Calculated properties

We ran r²SCAN on Ni8SiP2 (Immm) and found that its DOS(E_F) is 0.55 per eV per atom.